Calculations on Sr3NiN2O (P4/mmm) (in the Ba3NiN2O lattice) with r²SCAN yield a mean distance to the nearest neighbour of 2.283 Å and a mean distance from the Sr site to its first shell of neighbours of 2.826 Å.